Within DD-r2SCAN, carbon replacing oxygen (CO) in cubic In2O3 (total magnetization (μB): 0 for q = +6, 1 for q = +5) (remark: it has rearranged away from the named sites; one charge is never the lowest (negative U); an unsure charge correction; from an extrapolated curve; such barriers missed their lab check, and real ones can be far lower) is found to have an electron capture barrier from Marcus theory (initial charge state +6) of 0.26 eV.

Within HISS, lithium replacing gallium paired with an oxygen vacancy (LiGa–VO) in β-Ga2O3 (CN(Ga site) = 4 O at 1.84 Å on average, CN(O site) = 3 Ga at 1.91 Å on average, total moment 2 μ_B in the +2 charge state and 1 μ_B in the +1 charge state) (remark: such barriers missed their lab check, and real ones can be far lower) is found to have an electron capture barrier from Marcus theory (initial charge state +2) of 1.27 eV.

Oxygen replacing arsenic (OAs) in zinc-blende AlAs (total magnetization (μB): 0 for q = +1, 1 for q = 0) was studied in DD-r2SCAN (remark: other motions may carry the capture; such barriers missed their lab check, and real ones can be far lower), where its electron capture barrier from Marcus theory (initial charge state +1) equals 0.07 eV.

Within HISS, Sc on Si's site next to interstitial C in 4H-SiC in P63mc (on the quasi-cubic site of Si, net spin 0 μB at charge +1 and 1 μB at charge 0) (remark: a lower electronic state was found; such barriers missed their lab check, and real ones can be far lower) is found to have an electron capture barrier from Marcus theory (initial charge state +1) of 0.34 eV, a classical hole trapping barrier from configuration-coordinate potential energy curves, defect charge 0 before capture of 0.37 eV and a Marcus barrier for hole capture in charge state 0 of 0.30 eV.